Computed values

crystal & space group & system & method & remark & result & lab value \\
\hline
KCaF3 & Pnma & - & r2SCAN & - & mean refractive index change per unit pressure 4.49 10⁻³ per GPa; highest photoelastic stress coefficient 4.2 per TPa; maximum acousto-optic figure of merit M2 for longitudinal waves 0.85 10⁻¹⁵ s³/kg; maximum Brillouin figure of merit n⁷p²/(ρv) 34.4 10⁻⁹ m² s/kg & - \\
ThOs3C & Pm-3m & - & phonons alone in PBEsol, at 300 K & - & electron MFP at 300 K 18.1 nm & - \\
PtH & P6_3/mmc & - & r2SCAN & - & mass density 18.01 g cm⁻³; formation energy ΔEcp relative to the most competing phases 280 meV per atom; cohesive energy 3.73 eV/atom; electronic density of states at the Fermi level N(EF) 0.24 per eV per atom & - \\
Ti6RuRh & Pm-3 & - & r2SCAN & - & mass density 6.49 g cm⁻³; cohesive energy 5.33 eV/atom; electronic density of states at the Fermi level N(EF) 1.30 per eV per atom & - \\
Na3InP2 & P21/c & - & r2SCAN & - & bulk modulus B0 38 GPa & - \\
Pd3TlInSe2 & R-3m & - & PBE & - & atomic volume 21.4 Å³ per atom & - \\
BaMn2P2 & I4/mmm & - & r²SCAN+rVV10 & - & m*_DOS,e 0.56 m0; effective electron mass mn* in the direction of lowest mass 0.25 m0; maximum directional electron effective mass 0.83 m0; energy separation to the next conduction band at the CBM 0.72 eV; DOS effective mass md* for holes 1.86 m0; lowest hole effective mass in any crystal direction 0.67 m0 & - \\
AlCrO3 & R-3 & - & r²SCAN+rVV10 & or more & largest principal effective mass of holes 50 m0 & - \\
PaFeC2 & Amm2 & - & r2SCAN & - & magnetic moment per atom 0.00 μB per atom & - \\
CaYPtZn & F-43m & wavelength: 633, thickness: 10 & PBEsol, from the optical spectrum & - & conduction-electron plasma energy 5.56 eV & - \\
Na2PdAs2 & Cmcm & - & r2SCAN & - & ΔHf -0.53 eV/atom & - \\
BiSe2 & C2/m & - & r²SCAN+rVV10 & - & ΔHf -0.33 eV/atom & - \\
Sr2ScVO6 & C2/m & - & HSE06 & - & calculated smallest direct gap 2.78 eV & - \\
Mg3TeO6 & R3 & - & derived from a switching path (energies and Berry phases in r²SCAN) & - & ideal switching field normalised to the depolarisation field P/ε0 9.65 %; depth of the polar energy minimum normalized to the polarization switching barrier 51 % & - \\
Ba2BiNbO6 & R-3 & - & an optimally tuned hybrid (PBE-based, with a spin-orbit correction) & - & calculated optimally tuned hybrid-functional separation between the lowest direct gap and the fundamental gap 0.03 eV & - \\
Cd2ZrCl5 & I4/m & - & r²SCAN+D4 & - & calculated energy band gap 0.00 eV & - \\
SrCu5P3 & Cmcm & - & a learned potential, at 300 K with vibrations, on a structure that the potential relaxed and DFT didn't & - & volume at 300 K from a machine-learned potential including vibrational effects 15.34 Å³ per atom & - \\
Tl6SbI3 & Fm-3m & - & PBE & - & calculated energy band gap 0.31 eV & - \\
Li2TeCl6 & Pnnm & - & r²SCAN+rVV10 & - & atomic volume 22.5 Å³ per atom & - \\
CdSnF6 & R-3 & - & DD-r²SCANH with spin-orbit coupling & - & calculated energy band gap 9.72 eV & - \\
baddeleyite-type ScOF & - & - & HSE06 & - & ΔHf -3.95 eV/atom & - \\
CsBaF3 & R-3 & - & r2SCAN & - & atomic volume 26.2 Å³ per atom & - \\
YSeCl & Pmmn & - & r²SCAN+rVV10 & - & m*_DOS,e 2.93 m0; effective electron mass mn* in the direction of lowest mass 1.03 m0; maximum directional electron effective mass 1.51 m0; energy separation to the next conduction band at the CBM 0.10 eV; DOS effective mass md* for holes 1.49 m0; lowest hole effective mass in any crystal direction 0.39 m0 & - \\
CsPtPb & P21/m & - & PBEsol & - & mass density 8.61 g cm⁻³; electronic density of states at the Fermi level N(EF) 0.38 per eV per atom & - \\
Ti2W & P-3m1 & - & r2SCAN & - & mass density 9.50 g cm⁻³ & - \\
Ruddlesden-Popper Ba2ZrO4 & I4/mmm & - & r2SCAN & - & r2SCAN high-frequency relative permittivity 4.15 & - \\
BiMnO3 & R3c & - & r2SCAN & - & mass density 8.44 g cm⁻³; cohesive energy 4.48 eV/atom; electronic density of states at the Fermi level N(EF) 0.13 per eV per atom & BiMnO3 (perovskite): density 8.43 g/cm³ (from unit-cell volume) \\
Cd2PI & Pmc2_1 & - & HSE06+D3 & - & atomic volume 30.3 Å³ per atom & - \\
inverse spinel MgGa2O4 & Imma & - & HSE06 & - & atomic volume 10.1 Å³ per atom & - \\
ZrBr & R-3m & - & r²SCAN+rVV10 & - & Q_LSP (−ε′/ε″) at 633 nm 0.00; optical reflectivity at a wavelength of 633 nm 32 %; visible light transmission (VLT) at 10 nm film thickness 43 %; reflectance contrast between polarisations at 633 nm 4 points; mean interband contribution to Im ε between 800 and 2500 nm 6.3; mean absorption cross section per unit volume of a small sphere in water at wavelengths from 700 to 1350 nm 3.7 μm² per μm³ & - \\
Sc2TcCo & Fm-3m & - & r2SCAN & - & atomic volume 16.4 Å³ per atom & - \\
TmOI & P4/nmm & temperature: 300 & r²SCAN+rVV10 & - & vdW-corrected r2SCAN phonon thermal conductivity κph in the direction of best heat conduction at 300 K 8.7 W m⁻¹ K⁻¹; isotropic average of the lattice thermal conductivity tensor at 300 K without isotopic disorder (phonon Boltzmann equation, r2SCAN meta-GGA) 6.05 W m⁻¹ K⁻¹; τ_4ph⁻¹/τ_tot⁻¹ for heat-carrying modes (r2SCAN-BTE, T = 300 K) 10 %; r2SCAN BTE mean free path Λ50 at 50% thermal conductivity accumulation at 300 K 13.2 nm; κL along a at 300 K (BTE, r2SCAN) 8.73 W m⁻¹ K⁻¹; b-axis lattice thermal conductivity at 300 K from the Boltzmann transport equation with r2SCAN 8.73 W m⁻¹ K⁻¹ & - \\